Computed values

- Ta (space group Im-3m), In migration by the vacancy mechanism, path: the lowest for long-range travel, on Ta's site, paired with a vacancy of Ta: PBEsol (remark: a rival form or path lies close; this method missed its lab check) lowest principal value of the saddle's elastic dipole less the ground state's orientation average (positive if it expands the crystal) -4.0 eV, middle principal value of the saddle's elastic dipole less the ground state's orientation average (positive if it expands the crystal) 2.5 eV, highest principal value of the saddle's elastic dipole less the ground state's orientation average (positive if it expands the crystal) 2.6 eV
- WC-type TaN, diffusion of the Pd(Ta)-V(Ta) complex, path: the lowest for long-range travel within one plane: RPBE (remark: a rival form or path lies close; not checked against measurements) lowest principal value of the saddle's elastic dipole less the ground state's orientation average (positive if it expands the crystal) 2.5 eV, middle principal value of the saddle's elastic dipole less the ground state's orientation average (positive if it expands the crystal) 3.2 eV, highest principal value of the saddle's elastic dipole less the ground state's orientation average (positive if it expands the crystal) 13.9 eV
- wurtzite GaN (space group P63mc), Mo migration by the interstitial mechanism, path: the lowest for long-range travel within one plane, charge +2: PBEsol (remark: a rival form or path lies close; the supercell may bias an open shell's anisotropy; not checked against measurements) lowest principal value of the saddle's elastic dipole less the ground state's orientation average (positive if it expands the crystal) 0.6 eV, middle principal value of the saddle's elastic dipole less the ground state's orientation average (positive if it expands the crystal) 3.1 eV, highest principal value of the saddle's elastic dipole less the ground state's orientation average (positive if it expands the crystal) 13.6 eV
- wurtzite BeO (space group P63mc), N migration by the interstitial mechanism, path: the lowest for long-range travel, charge -3: PBEsol (remark: not checked against measurements) lowest principal value of the saddle's elastic dipole less the ground state's orientation average (positive if it expands the crystal) -1.8 eV, middle principal value of the saddle's elastic dipole less the ground state's orientation average (positive if it expands the crystal) 4.7 eV, highest principal value of the saddle's elastic dipole less the ground state's orientation average (positive if it expands the crystal) 11.5 eV
- alpha-quartz GeO₂ (space group P3₁21, #152), interstitial bromine (Brᵢ) diffusion, path: the lowest for long-range travel along one line, charge -1: r2SCAN (remark: a rival form or path lies close; not checked against measurements) lowest principal value of the saddle's elastic dipole less the ground state's orientation average (positive if it expands the crystal) -0.8 eV, middle principal value of the saddle's elastic dipole less the ground state's orientation average (positive if it expands the crystal) 2.0 eV, highest principal value of the saddle's elastic dipole less the ground state's orientation average (positive if it expands the crystal) 5.3 eV
- α-Al2O3 (space group R-3c), Co migration by the interstitial mechanism, path: the lowest for long-range travel along one line, charge +3: PBEsol (remark: a change of spin could lower the barrier; the supercell may bias an open shell's anisotropy; not checked against measurements) lowest principal value of the saddle's elastic dipole less the ground state's orientation average (positive if it expands the crystal) 6.3 eV, middle principal value of the saddle's elastic dipole less the ground state's orientation average (positive if it expands the crystal) 8.7 eV, highest principal value of the saddle's elastic dipole less the ground state's orientation average (positive if it expands the crystal) 10.2 eV
- fluorite CaF₂, diffusion of the Ti(Ca)-V(Ca) complex, path: the lowest for long-range travel, charge 0: PBEsol (remark: a rival form or path lies close; not checked against measurements) lowest principal value of the saddle's elastic dipole less the ground state's orientation average (positive if it expands the crystal) -3.2 eV, middle principal value of the saddle's elastic dipole less the ground state's orientation average (positive if it expands the crystal) 4.4 eV, highest principal value of the saddle's elastic dipole less the ground state's orientation average (positive if it expands the crystal) 11.5 eV
- cubic Y₂O₃ (space group Ia-3, #206), diffusion of the Sc(Y)-V(Y) complex, path: the lowest for long-range travel, charge -3: r2SCAN (remark: a rival form or path lies close; not checked against measurements) lowest principal value of the saddle's elastic dipole less the ground state's orientation average (positive if it expands the crystal) 1.2 eV, middle principal value of the saddle's elastic dipole less the ground state's orientation average (positive if it expands the crystal) 9.7 eV, highest principal value of the saddle's elastic dipole less the ground state's orientation average (positive if it expands the crystal) 17.6 eV